Task: estimate the r²SCAN on HSE06 geometries result for Ca on Al's site next to interstitial H in wurtzite AlN (space group P63mc) (charge -1, spin 1/2, about Cs symmetry, nucleus: N with 4 Al at 1.90 to 1.94 Å, 2.29 Å from the atom with the most spin) (remark: this charge is never the stable one).
Answer: ¹⁴N nuclear quadrupole coupling constant 0.15 MHz and spin density integrated over the atom's Voronoi cell 0.061 electrons